initially bare tetragonal SrTiO3(001), TiO2-ended, after replacing 5.0 O per nm² by 2 F each, 1.21 nm² cell | r2SCAN+rVV10 (remark: a rebuilt layer, which a real surface needn't reach; the slab may be too thin) | mean Bader charge (added F bonded to 2 Sr and 2 Ti, with at least one of those over 0.6 Å above it): -0.81 e | mean F-Sr bond length (added F bonded to 2 Sr and 2 Ti, with at least one of those over 0.6 Å above it): 2.628 Å | mean F-Ti bond length (added F bonded to 2 Sr and 2 Ti, with at least one of those over 0.6 Å above it): 2.136 Å
initially bare 4H-SiC(11$\bar{2}$0) after adsorption of 14.9 Cl per nm², periodic surface cell, 1.07 nm² in area | r2SCAN+rVV10 (remark: a rebuilt layer, which a real surface needn't reach) | q_Cl from Bader charge analysis, averaged over added Cl with 1 Si in the first coordination shell: -0.76 e | r(Cl-Si), average bond length for added Cl atoms bonded to 1 Si: 2.033 Å
initially bare Rh(100), after adsorbing 0.9 N per nm², 1.15 nm² cell | r2SCAN+rVV10 (remark: its electronic state is in doubt) | q_N from Bader charge analysis, averaged over added N with 4 Rh in the first coordination shell: -0.83 e | r(N-Rh), average bond length for added N atoms bonded to 4 Rh: 2.010 Å
initially bare (1$\bar{1}$02) surface of α-Al$_2$O$_3$ after O → 2 Cl exchange at 0.8 O sites per nm², periodic surface cell, 1.22 nm² in area | r2SCAN+rVV10 | q_Cl from Bader charge analysis, averaged over added Cl with 1 Al in the first coordination shell: -0.85 e | r(Cl-Al), average bond length for added Cl atoms bonded to 1 Al: 2.156 Å